{"compound": "free-standing (110) slab of tetragonal (P42/nmc) Hf0.5Zr0.5O2 with 4 cation layers", "system": "uncapped and unpassivated, fixed symmetry, Hf and Zr on alternating atomic planes, hkl referred to a 3.6 × 3.6 × 5.2 Å cell", "method": "r2SCAN+rVV10", "remark": "not checked against measurements; keeps its phase only while its symmetry is held", "γ_surf (mean of both faces) [J/m²]": 2.40, "energy difference E − Em (m: bulk monoclinic P21/c phase) [meV per cation]": 1079.2, "energy relative to the most stable structure found for this film [meV per cation]": 317, "abs. face-to-face vacuum-level offset [eV]": 0.00}
{"compound": "free-standing (111) slab of cubic (Fm-3m) HfO2 with 3 cation layers", "system": "unpassivated, symmetry enforced", "method": "HSE06 on r2SCAN+rVV10 geometries", "remark": "not checked against measurements; keeps its phase only while its symmetry is held", "γ_surf (mean of both faces) [J/m²]": 0.99, "energy difference E − Em (m: bulk monoclinic P21/c phase) [meV per cation]": 688.9, "abs. face-to-face vacuum-level offset [eV]": 0.00}
{"compound": "free-standing ZrO2 slab (parent phase: monoclinic P21/c, orientation: (010), cation layers: 3)", "system": "pristine surface", "method": "LDA on r2SCAN+rVV10 geometries", "remark": "not checked against measurements; it may have no barrier to the lower form; only metastable", "γ_surf (mean of both faces) [J/m²]": 2.19, "energy difference E − Em (m: bulk monoclinic P21/c phase) [meV per cation]": 1221.3, "abs. face-to-face vacuum-level offset [eV]": 0.00}